Calculated properties

rhombohedral LaCuO₃, substitutional Mg impurity at the La site (MgLa), 1/8 substitution by r²SCAN -> density of states N(E) averaged over approximately E_F ± 0.4 eV 0.239 states/eV per atom
YRhPO (P4/nmm), (100) surface, 3.9 Å film by DFT-LDA -> electron work function 4.70 eV
monoclinic Cd₄AlZn₇S₁₂ (Cm, #8), dopants close together by r²SCAN (remark: doubtful: the reference from which the result counts may be unsound) -> E(pair) − E(isolated defects) 0.199 eV
rhombohedral Pd₃Au₂In₂Sn (R3m, #160) by GGA-PBEsol -> K_0 104 GPa
K2Pd3Te4 (Fmmm) by PET-MAD-S 1.6 (machine-learned potential) -> mean atomic volume 30.3 Å^3/atom
chalcopyrite AISe (I-42d, #122), substitutional Re impurity at the Ag site (ReAg), 1/10 substitution by vdW-DF2 (remark: doubtful: it includes the strain energy of another functional's geometry) -> substitution energy 3.05 eV
triclinic TlAsS₂ (P-1, #2), nanosheet, 2-layer-thick film by rev-vdW-DF2 -> direction-averaged hole mass m_h (harmonic mean) 0.709 m0
EuGaGe (P63/mmc), neutral Eu interstitial, 36-atom cell by GGA-PBEsol -> spin polarization near the Fermi level 88.46 %, net spin magnetisation per cell 89.55 μB, max. atomic spin moment m_s 6.744 μB
rhombohedral NiHgF₆ (R-3, #148), substitutional Ga impurity at the Hg site (GaHg), 1/4 substitution by RS-DDH -> calculated largest E_g near the Fermi energy 1.307 eV, calculated HOMO-LUMO energy gap ΔE_HL 0.000 eV, net spin magnetisation per cell 1 μB, max. atomic spin moment m_s 0.476 μB
ZnMoO4 (P2/c), As substituting for Zn, 1 in 4 by r2SCAN+D3(BJ) (remark: doubtful: differences from other cells or methods may come from unequal k-meshes, smearings or other settings) -> max. atomic spin moment m_s 0.376 μB
tetragonal LaSc₂Al₂ (P4/mbm, #127), (100) face, 4.3 Å thick by HISS+SOC -> electron work function 3.92 eV
rhombohedral Pd₂NiAu (R-3m, #166), (11-20) face, 5.5 Å thick by SevenNet-0 (machine-learned potential) -> specific surface energy 1.39 J m-2
monoclinic Hg₂SiGeS₂ (Pc, #7) by PET-OMAD-S (machine-learned potential) -> speed of sound (shear waves, polycrystal) 1.324 km/s, Debye temperature (elastic) 158.4 K
Rb2SiS3 (C2/m), Ge substituting for Si, 1 in 6 by DFT-LDA -> calculated largest E_g near the Fermi energy 2.313 eV, calculated HOMO-LUMO energy gap ΔE_HL 2.313 eV
tetragonal TaPt₂ (I4/mmm, #139) by GGA-PBEsol -> ΔH_f -0.75 eV/atom
orthorhombic Ca₂GeS₄ (Fddd, #70) by r²SCAN -> ΔH_f -1.56 eV/atom